According to PBE+D3(BJ), a sheet of HfZrS4 (C2/m) (1 layer) has a cleavage energy of 0.4 J/m2.